Calculations on Al$_3$Ag$_5$ in C2/m, #12 with HSE yield a computed E$_g$ of 0.0 eV. With M08-HX, we obtain for GaSe2 in P1 a computed E$_g$ of 3.9 eV.